zinc-blende InP
functional: GGA-PBE
hole effective mass (harmonic mean over directions): 0.082 m₀
experiment: hole mass 0.6 m_e (300 K)

MgLu (Pm-3m), on the lattice of MgY
functional: GGA-PBEsol
theoretical electronic band gap: 0.00 eV

Sb2O3 (#114)
functional: MACE-MPA-0 (machine-learned potential)
formation energy: -1.46 eV per atom
experiment: Sb2O3 (phase not stated): formation enthalpy -165.4 kcal/mol (291 K)

α-NaAlO2
functional: PBE0@PBE
theoretical minimum direct band gap: 7.175 eV

1T-HfSe2
functional: PBE+D3(BJ)
volume: 24.2 Å^3/atom

Ti3Ta5C4 (#156)
functional: PET-MAD-S 1.6 (machine-learned potential)
formation energy: -0.68 eV per atom

ZrWS4 (P2/m), at 1 GPa
functional: rev-vdW-DF2
D(E) averaged from about 0.2 eV below to about 0.2 eV above E_F: 0.520 states/eV per atom

CdGeO2 (#129)
functional: LDA (VWN)
theoretical minimum direct band gap: 1.696 eV

anatase-type ZrO2 (#141), +3% strain along the [001] axis, no transverse cell relaxation
functional: PET-OMat-S+D3(BJ) (machine-learned potential)
strain energy E_s: 8.442 meV/atom
σ (uniaxial, tension positive): 6.162 GPa

GeSi2N4 (#11), +1.5% shear, axes [010] and [100]
functional: GGA-PBE
average nearest-neighbour interatomic distance: 1.757 Å
minimum first-shell coordination distance d_min of Ge: 1.829 Å
maximum first-shell bond length around germanium: 1.865 Å

SnPtSe4, sheet, +1.2% uniaxial strain in its plane, at right angles to a shortest lattice vector
functional: r²SCAN
ionization potential (IP): 5.82 eV

IrCoAl2 (P21)
functional: GGA-PBE
remark: doubtful: it includes the strain energy of another functional's geometry
formation energy: -0.59 eV per atom

Hf2Ni3Si4 (#64), biaxially strained by +2% in the (001) plane
functional: MACE-MPA-0 (machine-learned potential)
volume: 13.9 Å^3/atom

W2IrAg (#25)
functional: revTPSS
D(E) averaged from about 0.2 eV below to about 0.2 eV above E_F: 0.648 states/eV per atom
average v_F: 4.030 10⁵ m/s

GaAl2P3 (#9), biaxially strained by +2.4% in the (010) plane
functional: DFT-LDA
remark: doubtful
effective mass of electrons: 0.34 m₀

ordered Hf0.5Ti0.5O2 (#119), biaxially strained by -1% in the (001) plane
functional: GGA-PBEsol
unit cell dimension a: 3.839 Å
c: 10.17 Å
calculated density: 6.435 g/cm^3
average nearest-neighbour interatomic distance: 1.973 Å
minimum first-shell coordination distance d_min of O: 1.960 Å
maximum first-shell bond length around oxygen: 2.145 Å
experiment: unstrained Hf0.5Ti0.5O2 (Pbcn): density 7.21 g/cm³

Hf2TaC2N (P-3m1)
functional: GGA-PBEsol
volume: 11.5 Å^3/atom

ZrMo3N4 (P2/m)
functional: SCAN
volume: 10.5 Å^3/atom

In4Al3P3As4 (R3m), +1% biaxial strain in the (0001) plane
functional: PBE+D3
theoretical minimum direct band gap: 0.479 eV

TaNbCN (#156), biaxially strained by -2.4% in the (11-20) plane
functional: GGA-PBEsol
lattice strain Δd/d_0 of the (11-20) planes: 4.135 %

Sc5BN6 (#156)
functional: GGA-PBEsol
remark: doubtful
c: 15.01 Å

In3P2As (#156), biaxially strained by -1% in the (0001) plane
functional: HSE
theoretical electronic band gap: 1.01 eV

ordered Nb0.5Ta0.5Si (#25)
functional: GGA-PBEsol
D(E) averaged from about 0.2 eV below to about 0.2 eV above E_F: 0.380 states/eV per atom

ordered Hg0.5Zn0.5S0.75Se0.25 (#156)
functional: Stillinger-Weber (force field)
remark: without LO-TO splitting
maximum zone-center phonon frequency (no LO-TO splitting): 428 cm^-1